compound  space group  system  theory  result
PtRh4  R-3m  at the lattice parameters of Rh4Ni  DFT-PBEsol  density of states within about 0.2 eV of the Fermi level 1.226 states/eV per atom
FeNb3Ru2Ti6  Cmmm  under uniaxial strain of -4.5% in the [100] direction, other dimensions fixed  r2SCAN+SOC  density of states within about 0.4 eV of the Fermi level 0.742 states/eV per atom